Simulation summary

CoIrAl2 in I4/mmm, on the lattice of CoNiAl2 by r²SCAN -> average nearest-neighbor distance 2.461 Å, mean distance between the iridium site and the 8 closest atoms 2.464 Å
ordered Hg0.25Zn0.75S in P3m1 by r²SCAN -> electron band mass 0.16 m₀
AlB4P5 in Imm2 by SCAN (remark: doubtful: it includes the strain energy of another functional's geometry) -> heat of formation -0.39 eV/atom
BaSrRhGe in R3m, -3% biaxial strain in the (0001) plane by PBEsol+DMFT -> maximum long-time d-shell magnetic moment in the paramagnetic phase 0.054 Bohr magnetons, largest instantaneous d-shell magnetic moment 1.081 Bohr magnetons, QP mass enhancement 1.038
InSbSnTe4, isolated sheet by HSE06@PBE -> calculated direct gap Eg,dir 1.026 eV
CGeSi3 in Imm2 by PET-OMat-S (machine-learned potential) -> heat of formation 0.17 eV/atom
C3H5NTe2 in P-1, on the lattice of C3H5NSe2 by rVV10 -> lowest Γ-point phonon frequency excluding acoustic modes (imaginary reported as negative) 42.64 1/cm
Pt2Ag3 in I4/mmm by MACE-MPA-0 (machine-learned potential) (remark: without LO-TO splitting) -> maximum zone-center phonon frequency (no LO-TO splitting) 154 1/cm
UCo2In in Fm-3m by DFT-LDA -> heat of formation 0.02 eV/atom
MgBeMn2Te4 in R3m by HSE (remark: not the ground state) -> B0 42 GPa
C5H3BrN2O2 in P1, at 4 GPa by rVV10 -> median energy of optical excitations 5.441 eV
Cu2CrGaO4 in P-3m1, spins up-up-down by GGA-PBEsol -> total magnetic moment per atom 0.12 Bohr magnetons per atom
MgLa2SiO6 in R-3, -3.6% biaxial strain in the (0001) plane, other dimensions held by r²SCAN -> calculated energy band gap 4.17 eV
GaCdBi2 in Fm-3m by r²SCAN -> ρ_calc 9.389 g/cm3, average nearest-neighbor distance 3.254 Å, lattice parameter a 7.516 Å, mean distance between the cadmium site and the 8 closest atoms 3.254 Å
ordered MgSn0.5Ge0.5O2 in Cm by PBEsol+D3(BJ) (remark: doubtful: it includes the strain energy of another functional's geometry) -> heat of formation -1.82 eV/atom
Ba2CaRuSe6 in I4/m, +2.4% biaxial strain in the (001) plane by r²SCAN -> total magnetic moment per atom 0.12 Bohr magnetons per atom
B7N5P2 in R3m by GGA-PBEsol -> near-Fermi-level density of states (DOS, window half-width ≈ 0.4 eV) 0.071 states/eV per atom
ordered NbCoSi0.5Ge0.5 in P-4m2 by SCAN (remark: doubtful: it includes the strain energy of another functional's geometry) -> heat of formation -0.65 eV/atom
monoclinic silver carbonate by LAK (remark: doubtful) -> harmonic average of the effective mass of holes over crystal directions 1.268 m₀
MnFeRhGe in F-43m, -2.4% biaxial strain in the (111) plane by GGA-PBEsol -> total magnetic moment per atom 1.01 Bohr magnetons per atom
aluminum niobate in P2/c by r²SCAN -> B0 221 GPa
C22H12S2 in P21, +3% shear strain between [010] and [100] by rVV10 (remark: doubtful: the cells may differ in a second way, such as a distortion that only some of them made, so their differences needn't come from the stated change) -> electron band mass 1.52 m₀
DyLi2Pb in Fm-3m, on the lattice of DyPd2Pb by HISS -> total magnetic moment per atom 1.00 Bohr magnetons per atom
Pd8In in I4/mmm by DFT-LDA -> near-Fermi-level density of states (DOS, window half-width ≈ 0.2 eV) 1.184 states/eV per atom